{"compound": "antifluorite disodium selenide", "space_group": "Fm-3m, cubic", "system": "-0.5% biaxial strain in the (111) plane", "method": "PBE+D3(BJ)", "elastic strain energy [meV per atom]": 0.416, "average in-plane normal stress (+ tensile, − compressive) [GPa]": -0.279}
{"compound": "cubic cadmium(II) sulfide", "space_group": "F-43m, cubic", "system": "+1.5% biaxial strain in the (110) plane", "method": "DFT-LDA", "elastic strain energy [meV per atom]": 2.992, "average in-plane normal stress (+ tensile, − compressive) [GPa]": 1.461}